Simulation summary

| compound | space group | case | method | result |
|---|---|---|---|---|
| TiHf4NbC6 | P3m1 | - | GGA-PBEsol | average DOS within approximately ±0.4 eV of the Fermi level 0.210 states/eV per atom |
| ZrTa2 | No. 227 | - | r²SCAN-L | average DOS within approximately ±0.4 eV of the Fermi level 1.898 states/eV per atom |
| Hf2S | No. 194 | La_Hf defect, substituted fraction x = 1/16 | GGA-PBEsol | average DOS within approximately ±0.4 eV of the Fermi level 0.496 states/eV per atom |
| Sc2ZrCo3 | No. 164 | Ir_Co defect (next to 4 Sc and 4 Zr), substituted fraction x = 1/18 | r2SCAN meta-GGA | average DOS within approximately ±0.4 eV of the Fermi level 0.394 states/eV per atom; spin polarization near the Fermi level 35.30 %; total spin magnetic moment of the cell 8.287 μ_B; largest local spin magnetic moment μ_spin 1.229 μ_B |
| SrRhGe3 | No. 107 | neutral Vac_Ge defect (4-fold site), 25-atom supercell | GGA-PBEsol | average DOS within approximately ±0.4 eV of the Fermi level 0.430 states/eV per atom |
| Nb2Ru2Au | No. 127 | neutral Nb_Au defect, 30-atom supercell | HSE06 hybrid DFT | average DOS within approximately ±0.4 eV of the Fermi level 0.517 states/eV per atom |
| WMo3C4 | No. 31 | neutral Vac_Mo defect (site 3 of 3), 32-atom supercell | HSE06 hybrid DFT | average DOS within approximately ±0.4 eV of the Fermi level 0.175 states/eV per atom |
| Ta3V3Rh2 | R32 | neutral Rh vacancy, 32-atom cell | HISS | average DOS within approximately ±0.4 eV of the Fermi level 0.513 states/eV per atom |
| Sc2RuAgC | No. 123 | N_C defect, substituted fraction x = 1/6 | HSEsol | average DOS within approximately ±0.4 eV of the Fermi level 0.385 states/eV per atom |
| Sr2Ag4Zn3In | No. 21 | Hg_Zn defect (8-fold site), substituted fraction x = 1/9 | TM | average DOS within approximately ±0.4 eV of the Fermi level 0.486 states/eV per atom |
| Sc6Sb3AsSe2 | No. 12 | - | r²SCAN+SOC | average DOS within approximately ±0.4 eV of the Fermi level 0.378 states/eV per atom |
| SrNi4SbAs2 | No. 123 | neutral Sr_i defect, 32-atom supercell | r²SCAN+rVV10 | average DOS within approximately ±0.4 eV of the Fermi level 0.792 states/eV per atom |
| Zr10Ga6N | No. 162 | - | BEEF-vdW | average DOS within approximately ±0.4 eV of the Fermi level 0.843 states/eV per atom |
| TiNiAl5 | No. 160 | Cd_Al defect (site 5 of 5), substituted fraction x = 1/20 | HISS | average DOS within approximately ±0.4 eV of the Fermi level 0.370 states/eV per atom |
| PtAgCuAl9 | P4mm | - | GGA-PBEsol | average DOS within approximately ±0.4 eV of the Fermi level 0.303 states/eV per atom |
| Ti2Se | C2/m | - | rev-vdW-DF2 | average DOS within approximately ±0.4 eV of the Fermi level 0.966 states/eV per atom |
| CaNb2Ru3 | No. 123 | Zr_Nb defect, substituted fraction x = 1/8 | HISS | average DOS within approximately ±0.4 eV of the Fermi level 0.154 states/eV per atom |
| Au13Cu3 | No. 38 | neutral Vac_Au defect (site 6 of 7), 32-atom supercell | GGA-PBEsol | average DOS within approximately ±0.4 eV of the Fermi level 0.288 states/eV per atom |
| Ca4MgAg | No. 123 | - | GAM | average DOS within approximately ±0.4 eV of the Fermi level 0.891 states/eV per atom |
| YTi3Pd12 | No. 123 | neutral Vac_Pd defect (site 5 of 5), 32-atom supercell | TM | average DOS within approximately ±0.4 eV of the Fermi level 0.276 states/eV per atom |
| Nb4ZnSnC2 | No. 187 | neutral Vac_C defect, 32-atom supercell | r2SCAN meta-GGA | average DOS within approximately ±0.4 eV of the Fermi level 0.547 states/eV per atom |
| Ta6Mo | I4/mmm | Nb substituting for Ta (site 2 of 3), 1 in 30 | HSE06 hybrid DFT | average DOS within approximately ±0.4 eV of the Fermi level 0.940 states/eV per atom |
| Zr3AgZn2 | No. 123 | - | r²SCAN+SOC | average DOS within approximately ±0.4 eV of the Fermi level 0.695 states/eV per atom |
| TiCoAl5 | P4/mmm | neutral Ti vacancy, 28-atom cell | DFT-LDA | average DOS within approximately ±0.4 eV of the Fermi level 0.393 states/eV per atom |